Calculated properties

With HSE, we obtain for a Si vacancy with added 4 H near the interface of nitrided SiO2 on 4H-SiC(11-20) (2.2 Å into the 4H-SiC from interface 1) (remark: one site in one model; the defect moves or rebonds away from this site; includes a wider rearrangement of the stack; not checked against measurements) an Eb relative to 4 free H atoms (positive if bound), at fixed charge q = +1 of 13.57 eV, an Eb relative to 4 free H atoms (positive if bound), at fixed charge q = 0 of 15.84 eV and a binding energy (positive if bound) relative to 4 free H atoms (Fermi level at mid-gap of 4H-SiC) of 15.65 eV.